PBEsol on HSE06 geometries gives Hf-site Si neighboring O-site N in monoclinic hafnium(IV) oxide (P2₁/c, no. 14) (net charge 0, electron spin 1/2, host O site with 4 bonds to Hf averaging 2.20 Å, symmetry close to C1) (remark: this charge is never the stable one) a total spin-up minus spin-down population of the Hf atoms of 0.02 electrons, a total spin-up minus spin-down population of the N atoms of 0.67 electrons, a total spin-up minus spin-down population of the O atoms of 0.31 electrons and a total spin-up minus spin-down population of the Si atoms of 0.00 electrons.